DFT results

SevenNet-0 (machine-learned potential) predicts that monoclinic AsCuPbS4 in C2, #5 (remark: doubtful: it relaxed to a cell whose proportions differ from the given one's by over 8%) has a heat of formation of -0.18 eV/atom. PBEsol gives CaAg2PbSSe3 in P1 (at 2 GPa) an average DOS within approximately ±0.2 eV of the Fermi level of 0.469 states/eV per atom. AM05 predicts that α-quartz GeO2 in P3121, #152 (-3% strain along the [0001] axis, no transverse cell relaxation) has an E_strain of 4.463 meV per atom and a uniaxial stress (tension positive) of -3.643 GPa. SOGGA gives hexagonal CrN4V2W in P-6m2, #187 (uniaxial strain ∥ [0001]: +3%) an average DOS within approximately ±0.2 eV of the Fermi level of 0.536 states/eV per atom, an E_strain of 18.90 meV per atom and a uniaxial stress (tension positive) of 23.38 GPa. r²SCAN predicts that monoclinic As6LaY5 in C2/m, #12 has a heat of formation of -1.83 eV/atom. TPSS gives trigonal As4HgMg4Zn in P3m1, #156 (uniaxial strain ∥ [0001]: -1.5%) a strong-absorption onset (α = 10 μm⁻¹) of 1.422 eV, a reflectance at 589 nm of 43.83 %, an index of refraction n for 589 nm light of 4.407, an imaginary part of the refractive index at 589 nm of 1.466, an index of refraction n for 193 nm light of 0.913 and an imaginary part of the refractive index at 193 nm of 2.390. Experiment gives unstrained B (β-rhombohedral, R-3m) a hole mass of 1.8 m_e. PBEsol predicts that alpha-B in R-3m, #166 (+1.6% strain along the [11-20] axis, no transverse cell relaxation) has a directionally averaged hole effective mass (harmonic mean) of 0.287 m0, an E_strain of 1.973 meV per atom and a uniaxial stress (tension positive) of 6.981 GPa. r²SCAN predicts that hexagonal B4C4La in P-6m2, #187 ((0001) plane strained biaxially by +2.4%) has an average DOS within approximately ±0.2 eV of the Fermi level of 0.432 states/eV per atom, an E_strain of 23.88 meV per atom and an average of the two in-plane principal stresses (tension taken as positive) of 11.69 GPa. r²SCAN predicts that tetragonal FeLiSe2 in I41/amd, #141 (remark: doubtful: it includes the strain energy of another functional's geometry) has a heat of formation of -0.61 eV/atom. HSE06 predicts that hexagonal SbTa5 in P-62m, #189 (remark: doubtful: it includes the strain energy of another functional's geometry) has a heat of formation of 0.14 eV/atom. PBEsol predicts that tetragonal Fe5GeV4 in P4/mmm, #123 has a cell volume per atom of 11.4 Å³/atom. HSE06 predicts that orthorhombic Ge6MoZr2 in C222, #21 has an average DOS within approximately ±0.2 eV of the Fermi level of 0.215 states/eV per atom. optB88-vdW predicts that Pt7Cu in Fm-3m (+3% biaxial strain in the (001) plane, other dimensions held) has an average DOS within approximately ±0.2 eV of the Fermi level of 1.401 states/eV per atom. PBEsol gives PrAgAl3 in I4mm (-0.75% biaxial strain in the (100) plane) a magnetic moment per atom of 0.44 μB/atom. HSE06+BSE gives cubic CaO6Pb2Ti in F-43m, #216 a reflectance at 589 nm of 18.70 % and an index of refraction n for 589 nm light of 2.524. r²SCAN predicts that KLaSSe in R3m (remark: without LO-TO splitting) has an ω_max(Γ) of 221 1/cm. TASK gives CaB2O3F2 in P31m (on the lattice of SrB2O3F2) (remark: doubtful) a directionally averaged hole effective mass (harmonic mean) of 1.948 m0. PBEsol predicts that orthorhombic LaMn2NSi2 in Cmmm, #65 (remark: doubtful: the average over energy may be far from the value at the Fermi level itself, and can even change the other way) has an average DOS within approximately ±0.4 eV of the Fermi level of 0.695 states/eV per atom. AM05 gives tetragonal Rh2W in I4/mmm, #139 a cell volume per atom of 14.1 Å³/atom. r²SCAN gives tetragonal GaIn3N4 in I-42m, #121 a cell volume per atom of 14.5 Å³/atom. PBEsol gives orthorhombic AgIn2Sb in Amm2, #38 a heat of formation of 0.07 eV/atom. r²SCAN gives monoclinic IIn2LiTe3 in Cm, #8 a heat of formation of -0.73 eV/atom. r²SCAN gives MAX-phase CGaV2 a cell volume per atom of 11.8 Å³/atom. r²SCAN+SOC gives tetragonal Sc2W in I4/mmm, #139 (at the lattice parameters of U2W) a computed electronic band gap of 0.00 eV.